Computed values

At the DFT-r2SCAN level, RhPaSbH [P3m1, no. 156] shows a ΔE_f of -0.74 eV per atom.